DFT results

HSE06 predicts that HgSrI2 in R-3m, rhombohedral has a theoretical band gap of 3.90 eV. r²SCAN gives the 121Sb Mössbauer spectrum of La2Pt4AuSb3 in P-4m2 a mean isomer shift against InSb of 1.88 mm/s. r2SCAN+rVV10 gives La3SrTe4 in Cmmm, orthorhombic a nearest neighbours (La–Te) of 3.24 Å and a nearest neighbours (Sr–Te) of 3.25 Å. r²SCAN gives Au4Mg4Sr3 in Immm, orthorhombic a states at Fermi level with spin-orbit coupling of 0.46 per eV per atom. r²SCAN gives In9Mg2Sr in P4/mmm, tetragonal a width of hyperbolic range of 0.00 eV and a mean interband ε2 from 800 to 2500 nm of 87. r2SCAN+U shifted to the HSE06 gap predicts that MoZnRbF6 in Imma, orthorhombic has an onset of direct absorption at 1 per μm of 5.03 eV, a theoretical onset above band gap of 1.27 eV, an onset of direct absorption at 10 per μm of 7.40 eV, a direct absorption at 589 nm of 0.00 per μm and an efficiency of an ideal solar cell 0.5 μm thick by direct absorption of 0.0 %. r²SCAN predicts that GaLa2Si2 in C2/m, monoclinic has a unscreened plasma energy of free electrons of 2.39 eV, a least unscreened plasma energy over polarisations of 2.20 eV, a lowest plasmon of 13.39 eV, a sunlight absorbed by an opaque piece of 48 %, a daylight through a 10 nm film of 27 % and a width of hyperbolic range of 0.00 eV. r2SCAN+rVV10 predicts that LaTlSe2 in R-3m, rhombohedral has an energy above hull of 0.0 meV/atom, a cohesive energy of 4.64 eV/atom, a density of 6.57 g/cm³ and a formation energy with spin-orbit coupling of -1.608 eV/atom. r²SCAN gives CuNi3Ca3 in Cmcm, orthorhombic a plasma frequency of 2.99 eV, a rms Fermi velocity of 3.25 ×10⁵ m/s, a resistivity times mean free path of 19.2 ×10⁻¹⁶ Ω m², a lowest plasma frequency of 2.70 eV, a highest plasma frequency of 3.29 eV and a resistivity times mean free path along best axis of 15.7 ×10⁻¹⁶ Ω m². r2SCAN+rVV10 gives Al2Mg2Te2S3 in P-3m1, trigonal an energy above hull of 34 meV/atom, a cohesive energy of 3.98 eV/atom, a density of 3.49 g/cm³ and a formation energy with spin-orbit coupling of -1.156 eV/atom. r²SCAN predicts that Ni6Nb2Ta5 in R-3m, rhombohedral has a states at the Fermi level of 1.04 per eV per atom. r²SCAN gives FeY2Ge2 in C2/m, monoclinic a log moment slope with log volume of 0.74 and a hydrostatic bulk modulus of 87.7 GPa. r²SCAN predicts that SrLaO2Br in Cmcm has an energy above hull of 14 meV/atom, a cohesive energy of 5.72 eV/atom and a density of 4.92 g/cm³. r²SCAN predicts that Sn2Ni6B in Fm-3m, cubic has an interband ε2 (3 eV) of 7.7 and an interband ε2 (5 eV) of 12. r2SCAN + spin-orbit coupling predicts that Cs3KTe2O6 in P-3m1, trigonal has a valence spin splitting of 0.00 meV, a valence spin splitting coefficient α of 0.00 eV Å, a conduction spin splitting of 0.00 meV and a conduction spin splitting coefficient α of 0.00 eV Å. r2SCAN+U gives PbCoSe2O8 in C2/m, monoclinic an electrons per atom (filled shells, Se 4p) of 1.4, a band centre from the valence band top (filled shells, Se 4p) of -6.19 eV, an electrons per atom (filled shells, O 2p) of 4.9 and a band centre from the valence band top (filled shells, O 2p) of -3.15 eV. r2SCAN+rVV10 predicts that Y5BiSb4 in Immm has a permittivity at 633 nm (ε1) of 8.5 and a permittivity at 633 nm (ε2) of 12. r2SCAN+rVV10 gives CaSrTe2 in R-3m, rhombohedral an electron mass (in the ab plane) of 0.36 m_e and an electron mass (along c) of 0.36 m_e. r2SCAN+rVV10 gives In3SrK3I8 in R-3m, rhombohedral a field gradient Vzz (K) of 0.30 ×10²¹ V/m², a field gradient's asymmetry (K) of 0.70, a quadrupole coupling size (K) of 0.443 MHz, a highest NQR line (K) of 0.239 MHz, a field gradient Vzz (Sr) of 0.013 ×10²¹ V/m² and a field gradient's asymmetry (Sr) of 0.00. r²SCAN gives BaAg8In4 in I4/mmm a quadrupole coupling size (In) of 91.5 MHz and a highest NQR line (In) of 15.2 MHz. r²SCAN gives Ir2Sc in P63/mmc, hexagonal an electrons per atom (filled shells, Sc 3d) of 1.8, a band centre from the Fermi level (filled shells, Sc 3d) of -2.64 eV, an electrons per atom (filled shells, Ir 5d) of 7.9 and a band centre from the Fermi level (filled shells, Ir 5d) of -3.57 eV. r²SCAN predicts that Ga4Rh2Sr3 in C2/m, monoclinic has a mean Bader charge (Sr) of 1.33 e, a mean Bader charge (Rh) of -1.08 e and a mean Bader charge (Ga) of -0.46 e. r²SCAN gives IrRu5V2 in Cm, monoclinic a reflectance (450 nm) of 70 %, a reflectance (550 nm) of 68 %, a reflectance (633 nm) of 66 % and a reflectance (650 nm) of 65 %. r²SCAN gives Mg2YCa in P4/mmm, tetragonal an interband ε2 (0.5 eV) of 54, an interband ε2 (0.75 eV) of 40, an interband ε2 (1 eV) of 22, an interband ε2 (1.25 eV) of 14, an interband ε2 (1.5 eV) of 15 and an interband ε2 (2 eV) of 10.